Simulation summary

compound	space group	system	functional	remark	result
dissociation of cod* into cyclo[CCH$_{2}$CH$_{2}$CHCHCH$_{2}$CH$_{2}$CH]* and H* on Ir(100)	-	cod: 1,5-cyclooctadiene	harmonic transition-state theory on optB88-vdW//rev-vdW-DF2	the same calculation in rev-vdW-DF2 missed its lab check on barriers	log10 of the forward rate coefficient in s⁻¹ at 200 °C 8.5; log10 of the forward rate coefficient in s⁻¹ at 300 °C 9.3; log10 of the forward rate coefficient in s⁻¹ at 400 °C 9.9; log10 of the site-normalized backward rate constant in s⁻¹ at unit coverages, 300 °C 7.2; log10 of the reactive sticking coefficient at 300 °C 0.0
Mg_1 on monolayer MoSe$_{2}$	-	-	r2SCAN+rVV10	this method missed its lab check on barriers	minimum activation energy for surface diffusion by hopping 0.092 eV
AlMo$_{3}$	Pm$\bar{3}$n	isolated [111] wire in vacuum, 0.74 nm in diameter,, longitudinal transport at 300 K, one 24-atom Al$_{6}$Mo$_{18}$ unit per period, from projections onto atom-centered spheres	r²SCAN	magnetic here, unlike the bulk, perhaps spuriously; functionals differ widely on its moments; another spin state competes; another spin state is nearly tied, and may conduct very differently	ballistic conductance fraction at undercoordinated sites 89.0 %
gas-phase dissociation Mo(CO)5(SMe2)⁺ → Mo(CO)5⁺ + Me2S	-	-	ωB97M-V//ωB97X-D3(BJ)	not checked against measurements; far from the other functionals	dissociation energy (T = 0 K) 2.06 eV